Computed values

## initially bare TiN(100), after 5.6 exchanges per nm² of N for O, one impact of a neutral 25 eV Ar atom, normal incidence, aimed 0.1 Å from the highest Ti atom, along a line passing 0.10 Å from Ti 0.2 Å below the top and 1.94 Å from N at the top, slab at 0 K, depths measured down from the host's highest atom, negative above it
r²SCAN molecular dynamics results
remark: one trajectory, not a mean
substrate kinetic energy E_k at 44.9 fs: 8.44 eV
substrate kinetic energy E_k at 63.5 fs: 8.12 eV
substrate kinetic energy E_k at 81.6 fs: 8.25 eV
substrate kinetic energy E_k at 98.6 fs: 12.55 eV
substrate kinetic energy E_k at 114.1 fs: 10.22 eV
substrate kinetic energy E_k at 130.9 fs: 8.84 eV